{"compound": "Ir_3 on low-temperature (α) cristobalite SiO2(101), 4.9 F·nm⁻²", "system": "minimum-energy configuration found, non-reacted with the surface", "method": "r2SCAN+rVV10", "remark": "this method missed its lab check; an atom lies within the surface; rests on an intact structure that is metastable against reacting with the surface", "binding energy per atom against isolated adatoms (positive if bound) [eV]": 2.29, "energy to detach one atom as an isolated adatom [eV]": 3.53}
{"compound": "Au_4 cluster on an h-BN monolayer", "system": "minimum-energy configuration found, non-reacted with the surface", "method": "HSE06+D3(BJ)//r2SCAN+rVV10", "remark": "the same calculation in r2SCAN+rVV10 missed its lab check", "binding energy per atom against isolated adatoms (positive if bound) [eV]": 1.49, "binding energy per atom against free atoms (positive if bound) [eV]": 1.80, "energy to split into adsorbed clusters of 2 and 2 atoms [eV]": 0.99}
{"compound": "2-atom Rh cluster on the unpassivated (001) surface of β-Mo2N-type tetragonal W2N", "system": "most stable structure found, including reactions with the surface", "method": "r2SCAN+rVV10", "remark": "this method missed its lab check; it reacts with the surface, and a lower structure may well be missing; the slab's magnetism may be an artefact; the surface is metastable, as it has a lower form", "binding energy per atom against isolated adatoms (positive if bound) [eV]": -0.06, "energy per atom relative to the bulk metal [eV]": -0.30, "binding energy per atom against free atoms (positive if bound) [eV]": 6.09}
{"compound": "Ag_6 cluster on the clean α-Al2O3(0001) surface", "system": "minimum-energy configuration found, non-reacted with the surface", "method": "PBEsol", "remark": "the same calculation in r2SCAN+rVV10 missed its lab check; the flat form isn't level", "binding energy per atom against isolated adatoms (positive if bound) [eV]": 1.47, "energy to detach one atom as an isolated adatom [eV]": 2.30, "energy per atom relative to the bulk metal [eV]": 0.94, "binding energy per atom against free atoms (positive if bound) [eV]": 2.15, "energy to split into adsorbed clusters of 4 and 2 atoms [eV]": 1.41, "energy to split into adsorbed clusters of 3 and 3 atoms [eV]": 2.60}
{"compound": "Cu_2 cluster on Si(111):H with each top-layer Si atom bonded to one H", "system": "minimum-energy configuration found, non-reacted with the surface", "method": "rev-vdW-DF2", "remark": "the same calculation in r2SCAN+rVV10 missed its lab check; an atom lies within the surface; includes the cost of raising sunken adatoms to the surface; rests on an intact structure that is metastable against reacting with the surface", "binding energy per atom against isolated adatoms (positive if bound) [eV]": 0.13, "energy to detach one atom as an isolated adatom [eV]": 0.25}
{"compound": "Au cluster with 4 atoms on Ru(0001)", "system": "minimum-energy configuration found, non-reacted with the surface", "method": "r2SCAN+rVV10", "remark": "this method missed its lab check; a larger cell may hold a lower, longer shape; the program warned about an electronic state", "binding energy per atom against isolated adatoms (positive if bound) [eV]": 0.12, "energy to detach one atom as an isolated adatom [eV]": 0.14, "energy per atom relative to the bulk metal [eV]": -0.06, "binding energy per atom against free atoms (positive if bound) [eV]": 3.87, "energy to split into adsorbed clusters of 2 and 2 atoms [eV]": 0.27}
{"compound": "adsorbed gold cluster of 5 atoms on the clean Ti-terminated TiN(111) surface", "system": "minimum-energy configuration found, non-reacted with the surface", "method": "PBEsol", "remark": "the same calculation in r2SCAN+rVV10 missed its lab check; includes a change of the slab's own moment; the program warned about an electronic state; the slab's magnetism may be an artefact", "binding energy per atom against isolated adatoms (positive if bound) [eV]": 0.09, "energy to detach one atom as an isolated adatom [eV]": 0.12}
{"compound": "Sb2 cluster adsorbed on clean AlN(10-10)", "system": "minimum-energy configuration found, non-reacted with the surface", "method": "HSE06+D3(BJ)//r2SCAN+rVV10", "remark": "the same calculation in r2SCAN+rVV10 missed its lab check", "binding energy per atom against isolated adatoms (positive if bound) [eV]": 0.77, "energy to detach one atom as an isolated adatom [eV]": 1.54, "binding energy per atom against free atoms (positive if bound) [eV]": 3.31}
{"compound": "Ni_4 cluster on the bare (0001) surface of θ-TaN with Ta as the outermost layer", "system": "minimum-energy configuration found, non-reacted with the surface", "method": "RPBE", "remark": "the same calculation in r2SCAN+rVV10 missed its lab check", "binding energy per atom against isolated adatoms (positive if bound) [eV]": -0.02, "energy to detach one atom as an isolated adatom [eV]": -0.05, "energy per atom relative to the bulk metal [eV]": -0.40, "binding energy per atom against free atoms (positive if bound) [eV]": 4.54, "energy to split into adsorbed clusters of 2 and 2 atoms [eV]": -0.01}
{"compound": "Pt cluster with 6 atoms on Cu(100)", "system": "minimum-energy configuration found, non-reacted with the surface", "method": "r2SCAN+rVV10", "remark": "this method missed its lab check; a larger cell may hold a lower, longer shape; rests on an intact structure that is metastable against reacting with the surface", "binding energy per atom against isolated adatoms (positive if bound) [eV]": 0.37, "energy to detach one atom as an isolated adatom [eV]": 0.34, "energy per atom relative to the bulk metal [eV]": 0.34, "binding energy per atom against free atoms (positive if bound) [eV]": 5.77, "energy to split into adsorbed clusters of 4 and 2 atoms [eV]": 0.83, "energy to split into adsorbed clusters of 3 and 3 atoms [eV]": 0.27}
{"compound": "a 4-atom Pt cluster on bare wurtzite ZnO(10-10)", "system": "lowest form found, unreacted with the surface", "method": "rev-vdW-DF2", "remark": "the same calculation in r2SCAN+rVV10 missed its lab check; rests on an intact structure that is metastable against reacting with the surface; the flat form isn't level", "binding energy per atom against isolated adatoms (positive if bound) [eV]": 1.17, "energy to detach one atom as an isolated adatom [eV]": 1.58, "energy per atom relative to the bulk metal [eV]": 1.71, "energy to split into adsorbed clusters of 2 and 2 atoms [eV]": 2.61}
{"compound": "6-atom Ir cluster on the Ir(111) surface", "system": "minimum-energy configuration found, non-reacted with the surface", "method": "r2SCAN+rVV10", "remark": "this method missed its lab check", "binding energy per atom against isolated adatoms (positive if bound) [eV]": 1.04, "energy per atom relative to the bulk metal [eV]": 1.12, "binding energy per atom against free atoms (positive if bound) [eV]": 6.46, "energy to split into adsorbed clusters of 3 and 3 atoms [eV]": 2.35}
{"compound": "a 4-atom Rh cluster on β-Si3N4(10-10) with 4.5 NH2 and 4.5 NH per nm²", "system": "lowest form found, unreacted with the surface", "method": "HSE06+D3(BJ)//r2SCAN+rVV10", "remark": "the same calculation in r2SCAN+rVV10 missed its lab check; an atom lies within the surface; may include a change of the surface itself", "binding energy per atom against isolated adatoms (positive if bound) [eV]": 0.90}
{"compound": "Al_6 supported on non-terminated Ge(100) with a p(2×2) buckled-dimer structure", "system": "minimum-energy configuration found, non-reacted with the surface", "method": "r2SCAN+rVV10", "remark": "this method missed its lab check; may include a change of the surface itself; a larger cell may hold a lower, longer shape; the flat form isn't level", "binding energy per atom against isolated adatoms (positive if bound) [eV]": 0.47, "energy per atom relative to the bulk metal [eV]": 0.27, "binding energy per atom against free atoms (positive if bound) [eV]": 3.47, "energy to split into adsorbed clusters of 4 and 2 atoms [eV]": -0.36, "energy to split into adsorbed clusters of 3 and 3 atoms [eV]": -0.69}
{"compound": "a 6-atom Al cluster on monolayer WSe2", "system": "lowest form found, unreacted with the surface", "method": "r2SCAN+rVV10", "remark": "this method missed its lab check; the program warned about an electronic state", "binding energy per atom against isolated adatoms (positive if bound) [eV]": 1.32, "energy to detach one atom as an isolated adatom [eV]": 2.38}
{"compound": "a 5-atom Nb cluster on W(110)", "system": "lowest form found, unreacted with the surface", "method": "PBEsol", "remark": "the same calculation in r2SCAN+rVV10 missed its lab check", "binding energy per atom against isolated adatoms (positive if bound) [eV]": 0.51, "energy to detach one atom as an isolated adatom [eV]": 0.49, "energy per atom relative to the bulk metal [eV]": 0.11, "energy to split into adsorbed clusters of 3 and 2 atoms [eV]": 0.85}
{"compound": "Ir_6 cluster on the clean m-HfO2(-111) surface", "system": "minimum-energy configuration found, non-reacted with the surface", "method": "PBEsol", "remark": "the same calculation in r2SCAN+rVV10 missed its lab check; rests on an intact structure that is metastable against reacting with the surface", "binding energy per atom against isolated adatoms (positive if bound) [eV]": 2.33, "energy to detach one atom as an isolated adatom [eV]": 2.52, "energy per atom relative to the bulk metal [eV]": 2.53, "binding energy per atom against free atoms (positive if bound) [eV]": 5.84, "energy to split into adsorbed clusters of 4 and 2 atoms [eV]": 2.72, "energy to split into adsorbed clusters of 3 and 3 atoms [eV]": 2.60}
{"compound": "a 2-atom Au cluster on Ta(110)", "system": "lowest form found, unreacted with the surface", "method": "RPBE", "remark": "the same calculation in r2SCAN+rVV10 missed its lab check", "binding energy per atom against isolated adatoms (positive if bound) [eV]": -0.07, "energy to detach one atom as an isolated adatom [eV]": -0.14, "energy per atom relative to the bulk metal [eV]": -1.15, "binding energy per atom against free atoms (positive if bound) [eV]": 3.61}
{"compound": "Co cluster with 5 atoms on Ag(111)", "system": "minimum-energy configuration found, non-reacted with the surface", "method": "r2SCAN+rVV10", "remark": "this method missed its lab check", "binding energy per atom against isolated adatoms (positive if bound) [eV]": 0.69, "energy to detach one atom as an isolated adatom [eV]": 1.04, "binding energy per atom against free atoms (positive if bound) [eV]": 3.29, "energy to split into adsorbed clusters of 3 and 2 atoms [eV]": 1.62}
{"compound": "Cu6 cluster adsorbed on monolayer WS2", "system": "minimum-energy configuration found, non-reacted with the surface", "method": "r2SCAN+rVV10", "remark": "this method missed its lab check", "binding energy per atom against isolated adatoms (positive if bound) [eV]": 1.15, "energy to detach one atom as an isolated adatom [eV]": 1.94, "energy per atom relative to the bulk metal [eV]": 1.54, "binding energy per atom against free atoms (positive if bound) [eV]": 2.60, "energy to split into adsorbed clusters of 4 and 2 atoms [eV]": 2.56, "energy to split into adsorbed clusters of 3 and 3 atoms [eV]": 2.98}
{"compound": "supported Cu_5 cluster on 1L SnS2 (1T polytype)", "system": "minimum-energy configuration found, non-reacted with the surface", "method": "PBEsol", "remark": "the same calculation in r2SCAN+rVV10 missed its lab check; rests on an intact structure that is metastable against reacting with the surface", "binding energy per atom against isolated adatoms (positive if bound) [eV]": -0.30, "energy to detach one atom as an isolated adatom [eV]": 0.21, "energy per atom relative to the bulk metal [eV]": 1.02, "binding energy per atom against free atoms (positive if bound) [eV]": 3.05}
{"compound": "Co5 cluster adsorbed on clean MgO(100)", "system": "minimum-energy configuration found, non-reacted with the surface", "method": "rev-vdW-DF2", "remark": "the same calculation in r2SCAN+rVV10 missed its lab check; a cluster changed between flat and heaped in this method; the flat form isn't level", "binding energy per atom against isolated adatoms (positive if bound) [eV]": 1.64, "energy to detach one atom as an isolated adatom [eV]": 1.88, "energy per atom relative to the bulk metal [eV]": 2.22, "binding energy per atom against free atoms (positive if bound) [eV]": 2.95, "energy to split into adsorbed clusters of 3 and 2 atoms [eV]": 2.31}
{"compound": "Ni cluster with 2 atoms on Ti(0001)", "system": "minimum-energy configuration found, non-reacted with the surface", "method": "PBEsol", "remark": "the same calculation in r2SCAN+rVV10 missed its lab check; the program warned about an electronic state; the slab's magnetism may be an artefact", "binding energy per atom against isolated adatoms (positive if bound) [eV]": 0.05, "energy to detach one atom as an isolated adatom [eV]": 0.11, "energy per atom relative to the bulk metal [eV]": -0.20, "binding energy per atom against free atoms (positive if bound) [eV]": 5.66}
{"compound": "Mo6 cluster adsorbed on clean RuAl(110)", "system": "minimum-energy configuration found, non-reacted with the surface", "method": "r2SCAN+rVV10", "remark": "this method missed its lab check; the program warned about an electronic state; the slab's magnetism may be an artefact", "binding energy per atom against isolated adatoms (positive if bound) [eV]": 0.42, "energy to detach one atom as an isolated adatom [eV]": 0.55, "energy per atom relative to the bulk metal [eV]": 1.05, "binding energy per atom against free atoms (positive if bound) [eV]": 4.94, "energy to split into adsorbed clusters of 4 and 2 atoms [eV]": 1.10, "energy to split into adsorbed clusters of 3 and 3 atoms [eV]": 1.17}